Calculated properties

decomposition of adsorbed Rh(Me-amd)(CO)2 into Rh(CH3NC(CH3)NCH2)(CO)2* plus H* on rhodium ((111) facet) preloaded with 10.2 Si per square nanometre, 1.57 nm² cell, Me-amd: N,N'-dimethylacetamidinate / optB88-vdW//rev-vdW-DF2 (remark: the same calculation in rev-vdW-DF2 missed its lab check on clean surfaces' barriers; it binds differently on the clean surface) / transition-state energy relative to that on the clean surface, both referenced to the gas phase 0.73 eV
reaction MoHCp(CO)3* → MoH(cyclo[CCHCHCHCH])(CO)3* + H* on Mo(110) precovered with 9.1 CO per nm², 1.75 nm² cell / rev-vdW-DF2 (remark: this method missed its lab check on clean surfaces' barriers; the barrier may be too high, as the path starts above the reactants' lowest state; a lower path, on which other bonds change too, may exist; it binds differently on the clean surface) / transition-state energy relative to that on the clean surface, both referenced to the gas phase 2.46 eV
reaction Ru(Me-amd)2(CO)2* → Ru(Me-amd)(CO)2* + Me-amd* on Ru(0001) precovered with 5.0 CH3 per nm², 1.59 nm² cell, Me-amd: N,N'-dimethylacetamidinate / rev-vdW-DF2 (remark: this method missed its lab check on clean surfaces' barriers; the clean surface was searched harder than the layer; DFT didn't follow the whole path; it binds differently on the clean surface) / transition-state energy relative to that on the clean surface, both referenced to the gas phase 2.84 eV
loss of one O atom from adsorbed N2O to the Ir(111) surface, leaving N2* and O*, at an oxygen precoverage of 9.7 atoms per nm², 1.03 nm² cell / rev-vdW-DF2 (remark: this method missed its lab check on clean surfaces' barriers; the layer rearranges into a higher form than its reference, and a lower one may exist; the search may have missed a lower arrangement of the layer; it binds differently on the clean surface) / transition-state energy relative to that on the clean surface, both referenced to the gas phase 1.05 eV